PET-MAD-S 1.6 (machine-learned potential) run on rhombohedral Mg4Se3S (R3m) finished: ΘD (elastic) = 187.6 K
HSE06 run on MgCd2Zn4S7 (Cm), neutral S vacancy (site 3 of 7), 28-atom cell, from the pure elements finished: defect formation energy = 3.10 eV
LDA run on triclinic TaWS3Se (P1), Cl_Se defect (next to 2 Ta and 1 W), 1 in 4 finished: electronic DOS in a window of about ±0.4 eV centered on the Fermi energy = 0.376 states/eV per atom
PBEsol run on MgZr2Pt2 (P4/mbm), neutral H interstitial, 30-atom cell, from the pure elements finished: defect formation energy = -0.47 eV
MS1 run on Ti2IrGe2 (C2/m), Sb substituting for Ge (4-fold site), 1 in 12 (remark: doubtful: it includes the strain energy of another functional's geometry) finished: substitutional energy = 1.14 eV
LDA run on monoclinic In4Al2NP5 (Pm), Sn_P defect (site 4 of 5), 1 in 10 (remark: doubtful: it includes the strain energy of another functional's geometry) finished: substitutional energy = 1.90 eV
r2SCAN run on orthorhombic BaMgAuSiGe (C2221) finished: average distance from Ge to its 5 nearest neighbors = 2.731 Å
MEAM (force field) run on Pt3Cu2 (P4/m) finished: cell volume per atom = 13.9 Å³/atom